Computed values

amorphous Al2O3 with 7.2 OH per nm², reaction O-[C10H23Si]* + MoCl5 → O-MoCl4* + [C10H23Si]Cl at a full inhibitor layer of (dimethylamino)dimethyl(octyl)silane (bound by SiMe2(nOct)(NMe2) + H* → SiC10H23* + C2H7N; 2.7 per nm²), less one molecule per cell,, 1.11 nm² cell; r²SCAN+rVV10 (remark: not checked against measurements; energies may be too low, as the slab itself rearranged; one patch of a glass that a learned potential made; the slab has a lower form); energy of the adsorbed products relative to the separated reactants -1.06 eV
vitreous Si2N2O, reaction Si-O + HF → Si-F + H-O of one molecule with one Si-O bond, minimum from a search over such bonds; PBE0-D3(BJ) on r²SCAN+rVV10 geometries (remark: the same calculation in r2SCAN+rVV10 missed its lab check on reaction energies; a learned potential made the glass); overall reaction energy from the free gas molecule and guest-free glass to the product (negative if downhill) -1.26 eV
surface decomposition of RuCl3* to RuCl2* + Cl* on the Al termination of RuAl(100); RPBE//rev-vdW-DF2 (remark: this method puts whole depositions too far uphill; a bond is so stretched that an adsorbate may be little more than its pieces); energy change of the surface reaction, each species adsorbed on its own -0.74 eV
bare (110) face of molybdenum, reaction HfCl4 → HfCl3* + Cl* at a full inhibitor layer of aniline (bound by aniline → C6H6N* + ½ H2; 2.6 per nm²), simulation cell cross-section 1.54 nm²; optB88-vdW//r²SCAN+rVV10 (remark: not checked against measurements; the inhibitors move aside, over an unknown barrier); energy of the adsorbed products relative to the separated reactants -0.63 eV